DFT results

We ran r2SCAN on the (11-1) surface of Ca3La2Si4 (space group P21/c) (ending in half a plane of Ca over La) and found that its mean E<sub>surf</sub> is 0.95 J m⁻² and its directionally averaged mean tensile surface stress f is 0.5 N/m. We ran r2SCAN on Ce3Li4Ge4(001) (space group Immm) (half a layer of Ce termination above 2 Li and, on the other side, half a layer of Ce termination above CeGe2) and found that its mean E<sub>surf</sub> is 1.01 J m⁻² and its directionally averaged mean tensile surface stress f is 0.6 N/m. We ran r2SCAN+rVV10 on a La<sub>3</sub>Te<sub>4</sub>(100) slab (space group I-43d) (outermost layer La, subsurface 2 Te and, on the other side, outermost layer 2 Te, subsurface 2 La) and found that its mean E<sub>surf</sub> is 0.75 J m⁻² and its directionally averaged mean tensile surface stress f is 0.4 N/m. We ran r2SCAN on a LaCF(100) slab (space group C2/m) (outermost layer La, subsurface F and, on the other side, outermost layer C, subsurface C) and found that its mean E<sub>surf</sub> is 1.16 J m⁻² and its directionally averaged mean tensile surface stress f is -0.2 N/m. When a Hf<sub>3</sub>Sc<sub>5</sub>N<sub>8</sub>(0001) slab (space group R-3m) (outermost layer a half layer of Sc, subsurface 4 N) is calculated with r2SCAN, the mean E<sub>surf</sub> is 3.01 J m⁻² and the directionally averaged mean tensile surface stress f is -0.2 N/m. When a Mg<sub>18</sub>Ba<sub>5</sub>Si<sub>13</sub>(10-10) slab (space group P-62m) (outermost layer Mg, subsurface MgSi and, on the other side, outermost layer Ba, subsurface Si) is calculated with r2SCAN, the mean E<sub>surf</sub> is 0.79 J m⁻² and the directionally averaged mean tensile surface stress f is 0.5 N/m. When the (101) surface of Ca2Ir3PdGa4 (space group P-4m2) (ending in PdGa over IrGa and, on the other side, ending in 2 Ca over IrGa) is calculated with r2SCAN, the mean E<sub>surf</sub> is 1.35 J m⁻² and the directionally averaged mean tensile surface stress f is 0.8 N/m. When a Pd<sub>6</sub>CrMg(001) slab (space group P4/mmm) (outermost layer MgPd, subsurface 2 Pd and, on the other side, outermost layer 2 Pd, subsurface CrPd) is calculated with r2SCAN, the mean E<sub>surf</sub> is 1.57 J m⁻² and the directionally averaged mean tensile surface stress f is 1.9 N/m. When the (110) surface of Ti5RhSb2 (space group I4/mcm) (ending in 2 Ti over Sb and, on the other side, ending in Ti2Sb2 over 2 Ti) is calculated with r2SCAN, the mean E<sub>surf</sub> is 1.44 J m⁻² and the directionally averaged mean tensile surface stress f is 0.7 N/m. We ran r2SCAN on an IrRhMg<sub>4</sub>La<sub>2</sub>(001) slab (space group Amm2) (outermost layer a half layer of La, subsurface La and 2 Mg and, on the other side, outermost layer a half layer of La, subsurface 2 Mg) and found that its mean E<sub>surf</sub> is 0.86 J m⁻² and its directionally averaged mean tensile surface stress f is 1.1 N/m. When a SnNiTe(001) slab (space group Pmn2<sub>1</sub>) (outermost layer a half layer of Ni, subsurface Te and, on the other side, outermost layer a half layer of Ni, subsurface Sn) is calculated with r2SCAN, the mean E<sub>surf</sub> is 0.77 J m⁻² and the directionally averaged mean tensile surface stress f is 0.8 N/m. When a Ru<sub>4</sub>YB<sub>4</sub>(101) slab (space group I4<sub>1</sub>/acd) (outermost layer B, subsurface Ru, Ru and B and, on the other side, outermost layer YB, subsurface B) is calculated with r2SCAN, the mean E<sub>surf</sub> is 2.48 J m⁻² and the directionally averaged mean tensile surface stress f is 2.0 N/m. When a half-Heusler RhTiSb(100) slab (outermost layer Rh, subsurface TiSb and, on the other side, outermost layer TiSb, subsurface Rh) is calculated with r2SCAN, the mean E<sub>surf</sub> is 1.95 J m⁻² and the directionally averaged mean tensile surface stress f is 2.0 N/m. When a CoFe<sub>3</sub>Si<sub>4</sub>(11-20) slab (space group R3) (outermost layer Si, subsurface FeSi and, on the other side, outermost layer Si, subsurface CoSi) is calculated with r2SCAN, the mean E<sub>surf</sub> is 2.18 J m⁻² and the directionally averaged mean tensile surface stress f is 1.8 N/m. When an ordered Mg<sub>0.25</sub>Cd<sub>0.75</sub>Te(100) slab (space group Amm2) (outermost layer Cd<sub>2</sub>Te<sub>2</sub>, subsurface MgCdTe<sub>2</sub> and, on the other side, outermost layer MgCdTe<sub>2</sub>, subsurface Cd<sub>2</sub>Te<sub>2</sub>) is calculated with r2SCAN+rVV10, the mean E<sub>surf</sub> is 0.40 J m⁻² and the directionally averaged mean tensile surface stress f is 0.2 N/m. When a NiCu<sub>2</sub>SiO<sub>5</sub>(11-1) slab (space group C2/m) (outermost layer Cu, subsurface O and, on the other side, outermost layer Cu, subsurface Cu and O) is calculated with r2SCAN+U, the mean E<sub>surf</sub> is 1.21 J m⁻², the energy of the lowest unoccupied surface state below the CBM is 0.38 eV and the directionally averaged mean tensile surface stress f is 0.0 N/m. When the (010) surface of Sb17S27 (space group P1) (ending in Sb (out of Sb3S3) over 3 S (out of 4 S) and Sb and, on the other side, ending in S (out of 4 S) over Sb2S3 (out of Sb3S3) and Sb) is calculated with r2SCAN+rVV10, the mean E<sub>surf</sub> is 0.32 J m⁻² and the directionally averaged mean tensile surface stress f is -0.1 N/m. When the (110) surface of Y2Sc4Al3C3 (space group C2/c) (ending in Sc over ScC and, on the other side, ending in Sc over C and Y) is calculated with r2SCAN, the mean E<sub>surf</sub> is 1.54 J m⁻² and the directionally averaged mean tensile surface stress f is 0.4 N/m. When the (100) surface of TiFeP (space group Pnma) (ending in half a plane of Ti over Ti and, on the other side, ending in half a plane of Ti over Fe) is calculated with r2SCAN, the mean E<sub>surf</sub> is 2.49 J m⁻² and the directionally averaged mean tensile surface stress f is 0.0 N/m. When a schafarzikite-type NiSb<sub>2</sub>O<sub>4</sub>(210) slab (outermost layer SbO<sub>2</sub> (out of Ni<sub>2</sub>Sb<sub>2</sub>O<sub>4</sub>), subsurface SbO<sub>2</sub>, SbO (out of SbO<sub>2</sub>), O, Ni<sub>2</sub>Sb<sub>2</sub>, O, O, 2 O (out of SbO<sub>2</sub>), 2 O (out of SbO<sub>2</sub>), Ni<sub>2</sub>Sb<sub>2</sub>O<sub>2</sub> (out of Ni<sub>2</sub>Sb<sub>2</sub>O<sub>4</sub>) and SbO<sub>2</sub> and, on the other side, outermost layer 2 O (out of Ni<sub>2</sub>Sb<sub>2</sub>O<sub>4</sub>), subsurface Sb (out of SbO<sub>2</sub>), Sb (out of SbO<sub>2</sub>), O, O (out of SbO<sub>2</sub>), Ni<sub>2</sub>SbO<sub>2</sub> (out of Ni<sub>2</sub>Sb<sub>2</sub>O<sub>4</sub>) and SbO<sub>2</sub>) is calculated with r2SCAN+U, the mean E<sub>surf</sub> is 0.44 J m⁻², the E<sub>SS</sub> − E<sub>V</sub> (filled surface states) is 0.81 eV and the directionally averaged mean tensile surface stress f is 0.2 N/m. When a B2 AlPd(100) slab (outermost layer Pd, subsurface Al and, on the other side, outermost layer Al, subsurface Pd) is calculated with r2SCAN, the mean E<sub>surf</sub> is 2.01 J m⁻² and the directionally averaged mean tensile surface stress f is 1.7 N/m. We ran r2SCAN on a PdSrSi<sub>3</sub>(001) slab (space group I4mm) (outermost layer Sr, subsurface Si and, on the other side, outermost layer Pd, subsurface 2 Si) and found that its mean E<sub>surf</sub> is 1.15 J m⁻² and its directionally averaged mean tensile surface stress f is 0.5 N/m. We ran r2SCAN on a Cu<sub>9</sub>BaGe<sub>4</sub>(001) slab (space group I4/mcm) (outermost layer Ba, subsurface 2 Cu and, on the other side, outermost layer 2 Cu, subsurface 2 Ge) and found that its mean E<sub>surf</sub> is 1.08 J m⁻² and its directionally averaged mean tensile surface stress f is 1.5 N/m. We ran r2SCAN on an InSr(131) slab (space group Fdd2) (outermost layer a half layer of Sr, subsurface In, InSr (out of SrIn2) and Sr2In and, on the other side, outermost layer Sr, subsurface In (out of SrIn2), In, a half layer of Sr and Sr) and found that its mean E<sub>surf</sub> is 0.66 J m⁻² and its directionally averaged mean tensile surface stress f is 0.2 N/m.